DFT results

| crystal | space group | method | density of states N(E) averaged over approximately EF ± 0.2 eV [states/eV per atom] |
|---|---|---|---|
| Y3NiZn2Al3 | P-62m | HSE06 hybrid DFT | 0.465 |